Within TASK, chalcopyrite BCuSe2(110) surface [I-42d, #122] (3.7-Å-thick slab) is found to have an electron affinity χ of 3.2 eV.
Within r²SCAN+D3(BJ)+SOC, a sheet of TeSe2 [C2] (5 layers) is found to have an electron affinity χ of 4.1 eV.
Within TPSS, orthorhombic ordered Si0.5Ge0.25Sn0.25(100) surface [Ama2, #40] (slab thickness 12.1 Å, H-passivated) is found to have an electron affinity χ of 3.7 eV.
Within r²SCAN, tetragonal CrKLiO4(100) surface [I-4, #82] (5.5-Å-thick slab) is found to have an electron affinity χ of 2.6 eV.
Within rVV10, a sheet of NiS6F2 [C2/m] (1 layer) (remark: not the ground state) is found to have an electron affinity χ of 5.1 eV.
Within vdW-DF3-opt2, trigonal AlO3Si(10-10) surface [P-31m, #162] (12.3-Å-thick slab) is found to have an electron affinity χ of 2.5 eV.
Within PBEsol+D3, a 2D form of monoclinic Bi2S4Sb4Te5 [Cm, #8] (1L nanosheet) is found to have an electron affinity χ of 4.5 eV.
The (100) surface of Rb5H3Cl2 [C2/m] (12.5 Å film) was studied in GAM, where its electron affinity χ equals 1.3 eV.
Within HISS+SOC, a film with its surfaces parallel to the (10-10) planes of baria (around 8 angstroms thick, outermost barium swapped out for lead) is found to have an electron affinity χ of 3.0 eV.
The (11-20) surface of CrAlF6 [R-3] (12.4 Å film) was studied in r²SCAN+rVV10, where its electron affinity χ equals 6.3 eV.
tetragonal Br4InK3(100) surface [I4/mmm, #139] (13.1-Å-thick slab) was studied in HSE03, where its electron affinity χ equals 1.6 eV.
orthorhombic ordered Mg0.5Cd0.5S0.5Se0.5(100) surface [Pmn21, #31] (4.2-Å-thick slab) was studied in MGGAC, where its electron affinity χ equals 3.1 eV.
Within HSE12s, trigonal BiCdCl6K(11-20) surface [P312, #149] (3.5-Å-thick slab) is found to have an electron affinity χ of 4.0 eV.
orthorhombic CsIO4(001) surface (21.6-Å-thick slab) was studied in HSE, where its electron affinity χ equals 3.8 eV.
Within HSE, monoclinic La2LiO6Re(010) surface [P21/c, #14] (11.3-Å-thick slab) is found to have an electron affinity χ of 3.0 eV.
tetragonal AsAuSr(110) surface [I41md, #109] (6.2-Å-thick slab) was studied in GGA-PBEsol, where its electron affinity χ equals 3.2 eV.